Calculated properties

In experiments on AlN (P63mc), the bulk modulus is 201 GPa. With GGA-PBE, we obtain for wurtzite AlN [P6₃mc, hexagonal] a compression modulus of 194 GPa.
Calculations on cubic perovskite RuBaO₃ [Pm3̄m, cubic] with SevenNet-0 (machine-learned potential) yield a compression modulus of 139 GPa.
Calculations on InCd₂YO₅ [P6₃/mmc, hexagonal] with SevenNet-0 (machine-learned potential) yield a compression modulus of 117 GPa.
Calculations on Co₂RuTa [P4/mmm, tetragonal] with GGA-PBE yield a compression modulus of 255 GPa.